Calculated properties

## GaAs(110) fully covered by OH on the top Ga sites and H on the top As sites, one per site, reaction O-H* + ZnEt2 → O-ZnEt* + C2H6 (first ligand exchange), 1.35 nm² cell
transition-state theory on r2SCAN+rVV10 results
remark: this method missed its lab check on barriers
log₁₀ of the rate of crossing the barrier from the gas, per free site, in s⁻¹, at p = 1 Torr and T = 100 °C: 2.0
log₁₀ of the rate of crossing the barrier from the gas, per free site, in s⁻¹, at p = 1 Torr and T = 200 °C: 1.4
log₁₀ of the rate of crossing the barrier from the gas, per free site, in s⁻¹, at p = 1 Torr and T = 300 °C: 1.0
log₁₀ of the rate of crossing the barrier from the gas, per free site, in s⁻¹, at p = 1 Torr and T = 400 °C: 0.8
log10(k/s⁻¹) from the adsorbed state at 100 °C: 3.9
log10(k/s⁻¹) from the adsorbed state at 200 °C: 5.7

## bare Al(111), reaction N2H4 → NHNH2* + H* (dissociative adsorption), 1.10 nm² cell
transition-state theory on r2SCAN+rVV10 results
remark: this method missed its lab check on barriers
log₁₀ of the rate of crossing the barrier from the gas, per free site, in s⁻¹, at p = 1 Torr and T = 200 °C: 1.9
log₁₀ of the rate of crossing the barrier from the gas, per free site, in s⁻¹, at p = 1 Torr and T = 300 °C: 1.9
log₁₀ of the rate of crossing the barrier from the gas, per free site, in s⁻¹, at p = 1 Torr and T = 400 °C: 1.8
log10(k/s⁻¹) from the adsorbed state at 100 °C: 1.4
log10(k/s⁻¹) from the adsorbed state at 200 °C: 3.6
log10(k/s⁻¹) from the adsorbed state at 300 °C: 5.1

## Ge(100)-(2×1), with one H on each dimer atom, reaction Ge-H* + ZrCl4 → Ge-Cl* + ZrHCl3 (ligand's swap with surface hydrogen), 1.28 nm² cell
transition-state theory on ωB97M-V//r2SCAN+rVV10 results
remark: not checked against measurements; the products lie above the transition state
log₁₀ of the rate of crossing the barrier from the gas, per free site, in s⁻¹, at p = 1 Torr and T = 100 °C: -8.6
log₁₀ of the rate of crossing the barrier from the gas, per free site, in s⁻¹, at p = 1 Torr and T = 200 °C: -6.6
log₁₀ of the rate of crossing the barrier from the gas, per free site, in s⁻¹, at p = 1 Torr and T = 300 °C: -5.2
log₁₀ of the rate of crossing the barrier from the gas, per free site, in s⁻¹, at p = 1 Torr and T = 400 °C: -4.3
log10(k/s⁻¹) from the adsorbed state at 100 °C: -5.7
log10(k/s⁻¹) from the adsorbed state at 200 °C: -1.9

## α-cristobalite SiO2(101) slab terminated by 4.9 single Si–OH groups per nm² of surface, etch step (*O)ZrF3 + HF(g) → *OH + ZrF4(g) (HF breaking the last Zr-O back bond; once the site has reacted with 2 HF; Zr in place of the reacting Si atom; the site also has a dative bond to *OH), 1.63 nm² cell
transition-state theory on RPBE//r2SCAN+rVV10 results
remark: r2SCAN+rVV10 missed its lab check on barriers; the saddle may be that of another motion
base-10 logarithm of the reaction rate in s⁻¹ per unoccupied site, starting from the gaseous reactant at 1 Torr and 25 °C: -8.9
base-10 logarithm of the reaction rate in s⁻¹ per unoccupied site, starting from the gaseous reactant at 1 Torr and 250 °C: -4.2
base-10 logarithm of the reaction rate in s⁻¹ per unoccupied site, starting from the gaseous reactant at 1 Torr and 600 °C: -1.7
log10(k/s⁻¹) for barrier crossing from the adsorbed state at 25 °C: -3.4
log10(k/s⁻¹) for barrier crossing from the adsorbed state at 250 °C: 3.1
log10(k/s⁻¹) for barrier crossing from the adsorbed state at 600 °C: 6.5